Calculated properties

Formula & Symmetry & Case & Functional & Remark & Result \\
\hline
gallium nitride & - & Al_Ga-H_i associate, net magnetization 1 μB (q = 0), 0 μB (q = -1) & DD-r²SCAN + one-dimensional multiphonon theory with HSE06 coupling & one charge is never the lowest (negative U); the pair isn't bound at some charges; from an extrapolated curve; other routes probably dominate; such values missed their lab check badly, and real capture can be far faster & direct multiphonon capture cross-section at 300 K (hole capture at charge -1) 1.2e-18 cm² \\
β-silicon nitride & #176 & Si_N-H_i associate, 3-fold Si-coordinated N site, mean distance 1.74 Å, total magnetic moment 1 μB for q = -1 and 0 μB for q = -2, metastable configuration for q = -1 & HSE06 + one-dimensional multiphonon theory & one charge is never the lowest (negative U); the pair isn't bound at some charges; depends on where the coupling is taken; such values missed their lab check badly, and real capture can be far faster & direct multiphonon capture cross-section at 300 K (electron capture at charge -1) 2.5e-19 cm²; direct multiphonon capture cross-section at 150 K (electron capture at charge -1) 1.7e-20 cm²; direct multiphonon capture cross-section at 450 K (electron capture at charge -1) 1.2e-18 cm²; direct multiphonon capture coefficient at 300 K (electron capture at charge -1) 3.5e-12 cm³/s; activation energy of the capture cross-section near 300 K (electron capture at charge -1) 0.10 eV \\